When the reaction IrCl(CO)3* → Ir(CO)3* + Cl* on Si-terminated IrSi(011) (axes b < a < c) precovered with 3.8 N(CH3)2 per nm² (1.57 nm² cell) is calculated with harmonic transition-state theory on r²SCAN+rVV10//rev-vdW-DF2 (remark: the same calculation in rev-vdW-DF2 missed its lab check on clean surfaces' barriers; any barrier to entering the layer is left out; may be too fast, as any rise to the separated fragments isn't counted), the log10 of the reactive uptake coefficient at 300 °C, excluding site blocking by the layer is 0.0.